RhIr3Si2 [Pmc2_1] was studied in r2SCAN, where its N(E_F) including spin-orbit coupling equals 0.52 per eV per atom and its E_coh with spin-orbit coupling equals 6.16 eV per atom. LuHfH4 [P4/mmm] was studied in r2SCAN, where its N(E_F) including spin-orbit coupling equals 0.12 per eV per atom and its E_coh with spin-orbit coupling equals 3.92 eV per atom. Ba2Au3In4Bi [P-4m2] was studied in r2SCAN, where its N(E_F) including spin-orbit coupling equals 0.41 per eV per atom. Cu4Au5Ga [P4/mmm] was studied in r2SCAN, where its N(E_F) including spin-orbit coupling equals 0.29 per eV per atom.